Calculated properties

* Li2MnSnS4 (Pc, No. 7), T = 300 K: DFT (r2SCAN) lattice contribution to the thermal conductivity along a within one grain of size 100 nm 4.2 W/(m K), lattice thermal conductivity along the b axis within a single 100 nm grain 3.1 W/(m K), intragranular κ_lat along the c axis (grain size 100 nm) 3.6 W/(m K)
* Ca2H3Br (P-3m1, No. 164), T = 300 K: DFT (r2SCAN) lattice contribution to the thermal conductivity along a within one grain of size 100 nm 2.0 W/(m K), lattice thermal conductivity along the b axis within a single 100 nm grain 2.0 W/(m K), intragranular κ_lat along the c axis (grain size 100 nm) 1.4 W/(m K)
* mullite-type Al5O6(BO3), T = 300 K: DFT (r2SCAN) lattice contribution to the thermal conductivity along a within one grain of size 100 nm 7.5 W/(m K), lattice thermal conductivity along the b axis within a single 100 nm grain 3.7 W/(m K), intragranular κ_lat along the c axis (grain size 100 nm) 5.5 W/(m K)
* RhRuF6 (R-3, No. 148), T = 300 K: DFT (r2SCAN) lattice contribution to the thermal conductivity along a within one grain of size 100 nm 11 W/(m K), lattice thermal conductivity along the b axis within a single 100 nm grain 11 W/(m K), intragranular κ_lat along the c axis (grain size 100 nm) 17 W/(m K)
* CuAs2O6 (C2/m, No. 12), T = 600 K: DFT (r2SCAN) lattice contribution to the thermal conductivity along a within one grain of size 100 nm 6.6 W/(m K), lattice thermal conductivity along the b axis within a single 100 nm grain 6.6 W/(m K), intragranular κ_lat along the c axis (grain size 100 nm) 3.3 W/(m K)
* Zn2PdO4 (Imma, No. 74), T = 300 K: DFT (r2SCAN) lattice contribution to the thermal conductivity along a within one grain of size 100 nm 6.6 W/(m K), lattice thermal conductivity along the b axis within a single 100 nm grain 10 W/(m K), intragranular κ_lat along the c axis (grain size 100 nm) 5.8 W/(m K)
* Co3B7O13I (R3c, No. 161), T = 600 K: r2SCAN+U lattice contribution to the thermal conductivity along a within one grain of size 100 nm 2.9 W/(m K), lattice thermal conductivity along the b axis within a single 100 nm grain 2.9 W/(m K), intragranular κ_lat along the c axis (grain size 100 nm) 3.2 W/(m K)
* TlAcI (R-3m, No. 166), T = 300 K: r2SCAN+rVV10 lattice contribution to the thermal conductivity along a within one grain of size 100 nm 1.9 W/(m K), lattice thermal conductivity along the b axis within a single 100 nm grain 1.9 W/(m K), intragranular κ_lat along the c axis (grain size 100 nm) 0.40 W/(m K)
* Ca3C3Se (P1), at 600 K: DFT (r2SCAN) lattice contribution to the thermal conductivity along a within one grain of size 100 nm 1.5 W/(m K), lattice thermal conductivity along the b axis within a single 100 nm grain 1.4 W/(m K), intragranular κ_lat along the c axis (grain size 100 nm) 1.4 W/(m K)
* BaGe2As2 (P42mc, No. 105), T = 300 K: r2SCAN+rVV10 lattice contribution to the thermal conductivity along a within one grain of size 100 nm 1.0 W/(m K), lattice thermal conductivity along the b axis within a single 100 nm grain 1.0 W/(m K), intragranular κ_lat along the c axis (grain size 100 nm) 0.99 W/(m K)
* AlSiP (P3m1, No. 156), T = 600 K: DFT (r2SCAN) lattice contribution to the thermal conductivity along a within one grain of size 100 nm 21 W/(m K), lattice thermal conductivity along the b axis within a single 100 nm grain 21 W/(m K), intragranular κ_lat along the c axis (grain size 100 nm) 16 W/(m K)
* MgHgCd2S4 (I-42m, No. 121), T = 300 K: r2SCAN+rVV10 lattice contribution to the thermal conductivity along a within one grain of size 100 nm 1.4 W/(m K), lattice thermal conductivity along the b axis within a single 100 nm grain 1.4 W/(m K), intragranular κ_lat along the c axis (grain size 100 nm) 0.99 W/(m K)